compound	symmetry	case	method	result
(010)-oriented monoclinic Ge₂Si₅C surface	Cm	7.3 Å film	r2SCAN meta-GGA	surface energy 1.03 J/m²
rhombohedral AgNa₄Cl₅	R3̄m	-	HSE12	calculated smallest direct gap 5.013 eV
monoclinic Ga₈P₃As₄Sb	Pm	-	r2SCAN meta-GGA	lattice constant a 6.914 Å; lattice constant b 3.993 Å; lattice constant c 13.23 Å
monoclinic ZrHf₂S₄Se₂	C2	atomically thin sheet, 1 layer	r²SCAN+D3(BJ)	hole mass (harmonic mean over directions) 0.256 m_e